[AM05] In₄HgAs₄Se(112̄0) (R3m), 6.5 Å thick film: IP = 5.0 eV